Calculated properties

Within PBE+U, MnFe2B2O6 in No. 58 is found to have a maximum site-projected spin moment of 4.620 μB.
Cr3Tl2Se6O18 in No. 1 was studied in PBE+U, where its maximum site-projected spin moment equals 3.710 μB.
Within DFT (PBE), Sr3Fe4Ni2Ge6 in Immm is found to have a maximum site-projected spin moment of 1.000 μB.
Within LAK, IrMn in P4/mmm (remark: doubtful) is found to have a maximum site-projected spin moment of 3.245 μB.